When Y2SCl4 in C2/c is calculated with r2SCAN, the field gradient Vzz (Y) is 5.18 ×10²¹ V/m², the field gradient's asymmetry (Y) is 0.96, the field gradient Vzz (S) is 1.78 ×10²¹ V/m², the field gradient's asymmetry (S) is 0.03, the quadrupole coupling size (S) is 2.99 MHz and the highest NQR line (S) is 1.50 MHz.

When Cu2HgI5 in P1 is calculated with r2SCAN+U+rVV10, the net magnetic moment is 0.00 μB/atom.

We ran r2SCAN on Ti8Zn in I4/mmm and found that its wavelength (dip in reflectance) is 430 nm and its reflectance (dip in reflectance) is 49 %.

We ran r2SCAN on NbV2Ru in P4/mmm and found that its interband ε2 (3 eV) is 24 and its interband ε2 (5 eV) is 11.

When Pd3VTe4 in P-43m is calculated with r2SCAN+rVV10, the reflectance (450 nm) is 38 %, the reflectance (550 nm) is 41 %, the reflectance (633 nm) is 37 % and the reflectance (650 nm) is 41 %.

When W7Mo4Cr in P1 is calculated with r2SCAN, the mean Bader basin volume (W) is 16.5 Å³, the mean Bader basin volume (Mo) is 15.0 Å³ and the mean Bader basin volume (Cr) is 11.7 Å³.

When BaAuGa2Sn in Imm2 is calculated with r2SCAN, the states at the Fermi level per eV per atom of its element (Ba 5d) is 0.34, the states at the Fermi level per eV per atom of its element (Au 5d) is 0.085, the states at the Fermi level per eV per atom of its element (Ga 4s) is 0.062, the states at the Fermi level per eV per atom of its element (Ga 4p) is 0.34, the states at the Fermi level per eV per atom of its element (Sn 5s) is 0.058 and the states at the Fermi level per eV per atom of its element (Sn 5p) is 0.31.

When HfTi4Mn5 in P4/mmm is calculated with r2SCAN, the states at the Fermi level per eV per atom of its element (Hf 5d) is 0.75, the states at the Fermi level per eV per atom of its element (Ti 3d) is 0.75 and the states at the Fermi level per eV per atom of its element (Mn 3d) is 0.82.